Computed values

## otherwise bare InN(10-10), reaction Al(CH3)3(g) + NH2* → NH(Al(CH3)2)* + CH4(g) (exchange with a surface group; the two bonds swap partners) at a surface In atom, a neighbouring N bears H, 1.61 nm² cell
r2SCAN+rVV10 results
remark: the surface rearranged as it relaxed
length of the new Al-N bond in the product: 1.96 Å